| crystal | space group | system | theory | remark | result |
|---|---|---|---|---|---|
| orthorhombic YAuAgGa | Imm2 | - | HSE06 hybrid DFT | - | calculated electronic band gap 0.00 eV |
| monoclinic Cd3Hg3S2Te4 | Pm | point defect P(Te) (site 3 of 4), 1-in-8 replacement | r2SCAN meta-GGA | - | calculated electronic gap between occupied and empty levels 0.000 eV |
| trigonal RbGaBiH | P3m1 | point defect Se(Bi), 1-in-9 replacement | DFT (PBEsol) | doubtful | substitution energy E_sub -0.73 eV |
| monoclinic Ge2PtS2Te2 | C2/m | ultrathin sheet, layer count 2 | PET-OMAD-S+D3(BJ) (machine-learned potential) | - | cleaving energy 0.73 J m-2 |